TPSSh run on Ag2AlInSeS3 (space group P1) (remark: doubtful: it includes the strain energy of another functional's geometry) finished: alloy formation enthalpy from the C2 parent compounds Ag₂In₂SeS₃ and Ag₂Al₂SeS₃ = 1.297 meV atom⁻¹